DFT results

| Compound | Symmetry | System | Functional | Remark | Energy of substitution [eV] |
|---|---|---|---|---|---|
| Mo₃S₃I | R3̄ | Se_I defect, 1 in 4 | PBEsol | - | 0.18 |
| L10 manganese aluminum | - | Zn_Mn defect, 1 in 16 | HSE06 | doubtful | 0.23 |
| InSbTe₂ | P4/mmm | Si_Sb defect, 1 in 8 | HSE06 | doubtful: it includes the strain energy of another functional's geometry | 0.97 |
| CdZn₇S₈ | Pm | Al_Zn defect (site 4 of 7), 1 in 14 | HSE06 | doubtful: it includes the strain energy of another functional's geometry | 1.40 |
| ZrIr₂Pd | P4/mmm | Sc_Zr defect, 1 in 8 | PET-OMat-S (machine-learned potential) | - | 0.35 |
| gamma′-TiCo₃ | - | As_Co defect, 1 in 24 | PBEsol | doubtful | -1.45 |
| Si5GeSn4 | I-4m2 | P substituting for Si (site 3 of 3), 1 in 15 | LDA | doubtful: it includes the strain energy of another functional's geometry | 0.20 |
| PdAsS | P2₁3 | P_S defect, 1 in 8 | PBEsol | - | 0.19 |
| Hg₂Zn₄S₃Se₃ | P1 | Cd_Zn defect (site 2 of 4), 1 in 8 | N12 | doubtful: it includes the strain energy of another functional's geometry | 0.27 |
| Zr₂N₂Te | P3̄m1 | Ta_Zr defect, 1 in 12 | BEEF-vdW | doubtful: it includes the strain energy of another functional's geometry | 1.86 |
| AgHg₂AlS₄ | I4̄2m | In_Hg defect, 1 in 8 | r2SCAN | - | -0.36 |
| Ti2V2GeSi | P4mm | W substituting for V, 1 in 8 | PBEsol | - | 0.49 |
| In2GaSb3 | C2/m | Cd substituting for Ga, 1 in 4 | HSE06 | - | -0.10 |
| La2RhSi3 | P6/mmm | Ge substituting for Si, 1 in 12 | r2SCAN | - | 0.04 |
| Ca2RuIr3Si4 | P-4m2 | Y substituting for Ca, 1 in 8 | BEEF-vdW | doubtful: it includes the strain energy of another functional's geometry | -0.86 |
| Co₃GaC | Pm3̄m | Si_Ga defect, 1 in 7 | PET-MAD-S 1.6 (machine-learned potential) | - | 0.02 |
| CrZn₆ | I4/mmm | In_Zn defect (site 1 of 2), 1 in 24 | HSE06 | doubtful: it includes the strain energy of another functional's geometry | 0.26 |
| Ta₂NbMo₅ | I4/mmm | Ti_Nb defect, 1 in 4 | r2SCAN | - | 0.08 |
| Ga₇AlAs₈ | Fmm2 | Zn_Ga defect (site 2 of 3), 1 in 14 | r2SCAN+D3(BJ)-ATM+SOC | doubtful: it includes the strain energy of another functional's geometry | 0.73 |
| RhCoCu2Al6 | P3m1 | Ge substituting for Al (next to 6 Al, 1 Co, 1 Cu and 3 Rh), 1 in 18 | r2SCAN | - | 0.57 |
| W2B | I4/mcm | Ga substituting for B, 1 in 8 | r2SCAN | - | 2.37 |
| AlB3P3As | Pm | Si substituting for As, 1 in 8 | r2SCAN+D3(BJ)-ATM | - | 0.84 |
| Ti2MoCo | Fm-3m | Sc substituting for Ti, 1 in 16 | r2SCAN+SOC | - | 1.05 |
| LuVO4 | Cmcm | Ta substituting for V, 1 in 6 | PBEsol | - | -0.75 |
| SiSb₄Te₇ | P3̄m1 | Bi_Si defect, 1 in 4 | rVV10 | - | -0.40 |
| CrTi2Ge2 | P4/mbm | Ta substituting for Ti, 1 in 12 | r2SCAN | - | 0.72 |
| antifluorite dilithium oxide | - | Al_Li defect, 1 in 32 | PBEsol | - | 4.61 |
| Ge | P43212 | Cd substituting for Ge (site 1 of 2), 1 in 48 | r2SCAN+rVV10+SOC | doubtful: it includes the strain energy of another functional's geometry | 1.60 |
| W₃MoSe₃Te₅ | P3m1 | Sc_W defect (next to 6 Se), 1 in 9 | r2SCAN | doubtful: it includes the strain energy of another functional's geometry | -1.96 |
| CoAl₅ | I4/mcm | Mn_Co defect, 1 in 4 | MS1 | doubtful: it includes the strain energy of another functional's geometry | 1.25 |
| Cr₂Ta₂C₃ | P1̄ | W_Ta defect, 1 in 10 | HSE06 | - | 1.85 |
| Ti₄Ni₃ | R3̄ | W_Ti defect (site 1 of 3), 1 in 16 | PET-OMat-S (machine-learned potential) | - | -0.35 |